DFT results

1. amorphous InGaZnO4 (cooled at 270 K/ps), O atom (bonded to 2 Ga and 1 Zn; 2.97 Å from the defect) at an O vacancy holding two H (charge +2; as one H on metal and a hydroxyl; the missing O was bonded to 2 In and 2 Ga; nearest metals Ga at 1.8 Å, In at 2.0 Å, Ga at 2.4 Å, In at 2.6 Å and In at 3.7 Å): LAK on r²SCAN geometries (remark: such values missed their lab check; a learned potential made the glass) quadrupole coupling C_Q of ¹⁷O 4.85 MHz